First-principles data

At the r²SCAN-D4//ωB97X-D3(BJ) level, the reactant complex (RC) for the abstraction W(CH3)6(g) + CH3(g) → W(CH2)(CH3)5(g) + CH4(g) (doublet spin state) (remark: not checked against measurements) shows a ΔH(298 K) relative to separated reactants of -0.6 kJ/mol.
According to r²SCAN-D4//ωB97X-D3(BJ), the product complex of the gas-phase protolysis Ni(CH2CHCH2)Cp + HBr → Ni(CH2CHCH2)Br + CpH (2S+1 = 1) (remark: not checked against measurements) has a ΔH(298 K) relative to separated reactants of -53.6 kJ/mol.
At the r²SCAN-D4//ωB97X-D3(BJ) level, the initial complex formed between AlF3 and SiHCl in the gas phase en route to the insertion product Al(SiHClF)F2 (2S+1 = 1) (remark: not checked against measurements) shows a ΔH(298 K) relative to separated reactants of -137.0 kJ/mol.
According to ωB97M-V//ωB97X-D3(BJ), the reactant complex of the gas-phase abstraction Pt(MeCp)(CH3)3 + Br → Pt(MeCp)(CH2)(CH3)2 + HBr (doublet) (remark: not checked against measurements) has a ΔH(298 K) relative to separated reactants of -65.1 kJ/mol.
According to PBE0-D3(BJ)//ωB97X-D3(BJ), the product complex of the gas-phase abstraction MoCp2Cl2 + H → MoCp2Cl + HCl (doublet spin state) (remark: not checked against measurements) has a ΔH(298 K) relative to separated reactants of -172.6 kJ/mol.
At the PW6B95-D3(BJ)//ωB97X-D3(BJ) level, the reactant complex of the gas-phase protolysis AlH(CH3)(OH) + H2O → AlH(OH)2 + CH4 (singlet) (remark: not checked against measurements) shows a ΔH(298 K) relative to separated reactants of -73.3 kJ/mol.
At the PW6B95-D3(BJ)//ωB97X-D3(BJ) level, an intermediate of the gas-phase ligand exchange Ta(N(CH3)2)5 + AlH(CH3)2 → TaH(N(CH3)2)4 + Al(N(CH3)2)(CH3)2 (singlet state, old and new bonds both present) (remark: not checked against measurements) shows a ΔH(298 K) relative to separated reactants of -153.1 kJ/mol.
At the r²SCAN-D4//ωB97X-D3(BJ) (ωB97X-V for some structures) level, the reactant complex of the gas-phase abstraction Ru(chd)(CO)3 + Br → Ru(cyclo[CH2CHCHCHCHCH])(CO)3 + HBr (doublet; chd: 1,3-cyclohexadiene) (remark: not checked against measurements) shows a ΔH(298 K) relative to separated reactants of -105.8 kJ/mol.
According to ωB97M-V//ωB97X-D3(BJ), the product complex of the gas-phase protolysis RuOF4 + (CH3)2NNH2 → RuO(CH3N(CH3)NH)F3 + HF (singlet) (remark: not checked against measurements) has a ΔH(298 K) relative to separated reactants of -143.2 kJ/mol.
At the ωB97M-V//ωB97X-D3(BJ) level, the product complex of the gas-phase reaction Hf(CH3)2Cp2 + SiH(NH2)3 → HfH(CH3)2Cp + Si(NH2)3(cyclo[CHCHCHCHCH]) (singlet; second reactant: a molecular model of a hydride on nitride; surface modeled: silicon nitride) (remark: not checked against measurements) shows a ΔH(298 K) relative to separated reactants of 75.7 kJ/mol.
At the PBE0-D3(BJ)//ωB97X-D3(BJ) level, the reactant complex of the gas-phase ligand exchange Ti(CH3)Cl3 + Al(N(CH3)2)3 → Ti(N(CH3)2)Cl3 + Al(N(CH3)2)2(CH3) (singlet) (remark: not checked against measurements) shows a ΔH(298 K) relative to separated reactants of -124.9 kJ/mol.
According to PW6B95-D3(BJ)//ωB97X-D3(BJ), the pre-reaction complex of the gas-phase ligand exchange ZnCl2 + SiH2I2 → ZnClI + SiH2ClI (2S+1 = 1) (remark: not checked against measurements) has a ΔH(298 K) relative to separated reactants of -34.0 kJ/mol.